First-principles data

Q: What does r2SCAN with spin–orbit coupling give for holes in the valence band of ordered AgGe$_{0.5}$Si$_{0.5}$Te$_{2}$ [Fmm2] (remark: The undoped crystal's own electrons and holes change the coefficient by 10 μV/K or more up to 10¹⁸ per cm³ at 300 K, up to 10¹⁹ at 600 K and up to 10²⁰ at 900 K, and the second set's often at heavier doping and lower temperature too. Those values, of which some even have their sign reversed, hang on the gap, and on giving electrons and holes the same relaxation time. r2SCAN usually makes a gap too narrow. HSE06 gives these bands a gap of 0.41 eV)?
A: The S (600 K, doping 1e+18 cm⁻³) is -4 μV/K, the S (600 K, doping 1e+19 cm⁻³) is 140 μV/K, the S (600 K, doping 1e+20 cm⁻³) is 180 μV/K and the S (600 K, doping 1e+21 cm⁻³) is 86 μV/K.

Q: What does HSE06 with spin–orbit coupling give for holes in the valence band of Sc$_{6}$TeO$_{12}$ [R$\bar{3}$]?
A: The S (600 K, doping 1e+18 cm⁻³) is 835 μV/K, the S (600 K, doping 1e+19 cm⁻³) is 636 μV/K, the S (600 K, doping 1e+20 cm⁻³) is 439 μV/K and the S (600 K, doping 1e+21 cm⁻³) is 245 μV/K.